Calculated properties

Crystal; Symmetry; Functional; Result
tetragonal Ba2 Ge3 Mg1 Zn4; No. 115; DFT (r2SCAN); "Vzz at the Ba nucleus 5.71 ×10²¹ V/m²; asymmetry parameter of the electric field gradient at Ba 0.99; magnitude of CQ(Ba) 32.6 MHz; max. NQR freq. (Ba) 18.8 MHz; Vzz at the Mg nucleus -1.71 ×10²¹ V/m²; asymmetry parameter of the electric field gradient at Mg 0.00"
CaAg2Au4Al; R-3m; DFT (r2SCAN); "width of the hyperbolic frequency range 0.00 eV; interband ε2 averaged over 800–2500 nm 50"
tetragonal Au2 Fe1 Pt1; No. 99; DFT (r2SCAN); Fermi-level DOS including spin-orbit effects 0.54 per eV per atom
tetragonal Ca2 F6 Sr1; No. 139; hybrid DFT (HSE06); calculated E_gap 9.16 eV